First-principles data

cubic perovskite YAlO3 (Pm-3m) by MACE-MPA-0 (machine-learned potential) → VRH shear modulus G 128.1 GPa, E_Hill 314.0 GPa, elastic stiffness constant C11 346.3 GPa, elastic stiffness constant C12 113.6 GPa, elastic stiffness constant C44 136.5 GPa
Rb₆BiAs (P4/mmm, no. 123) by MACE-MPA-0 (machine-learned potential) → VRH shear modulus G 4.81 GPa, E_Hill 12.79 GPa, elastic stiffness constant C11 21.86 GPa, elastic stiffness constant C12 4.92 GPa, elastic stiffness constant C13 11.38 GPa, elastic stiffness constant C33 13.92 GPa
MnFePtNi (Pmmm) by PET-OMat-S (machine-learned potential) → VRH shear modulus G 114.2 GPa, E_Hill 296.3 GPa
SnGe₂SiO₈ (C2, no. 5) by MACE-MPA-0 (machine-learned potential) → VRH shear modulus G 22.22 GPa, E_Hill 45.81 GPa, VRH Poisson's ratio 0.031, polycrystalline longitudinal elastic wave velocity v_l 3.655 km/s, v_t (polycrystal) 2.543 km/s, Debye temperature derived from elastic moduli 320.6 K
Pd₃Fe (Pm-3m, no. 221), at the lattice parameters of Co₃Fe by SevenNet-0 (machine-learned potential) → VRH shear modulus G 150.8 GPa, E_Hill 391.8 GPa, elastic stiffness constant C11 486.1 GPa, elastic stiffness constant C12 244.7 GPa, elastic stiffness constant C44 175.0 GPa, VRH Poisson's ratio 0.299
Co₃CuTe₄ (P2/m, no. 10) by MACE-MPA-0 (machine-learned potential) → VRH shear modulus G 33.10 GPa, E_Hill 87.99 GPa, VRH Poisson's ratio 0.329, polycrystalline longitudinal elastic wave velocity v_l 3.948 km/s, v_t (polycrystal) 1.993 km/s, Debye temperature derived from elastic moduli 250.6 K
HfPtGe (F-43m, no. 216), at the lattice parameters of TiPtGe by PBE → VRH shear modulus G 72.17 GPa, E_Hill 195.6 GPa, elastic stiffness constant C11 294.0 GPa, elastic stiffness constant C12 190.9 GPa, elastic stiffness constant C44 90.42 GPa
VMo₂N₃ (P-6m2, no. 187) by MACE-MPA-0 (machine-learned potential) → VRH shear modulus G 169.9 GPa, E_Hill 442.0 GPa, elastic stiffness constant C11 573.4 GPa, elastic stiffness constant C12 254.0 GPa, elastic stiffness constant C13 243.2 GPa, elastic stiffness constant C33 711.7 GPa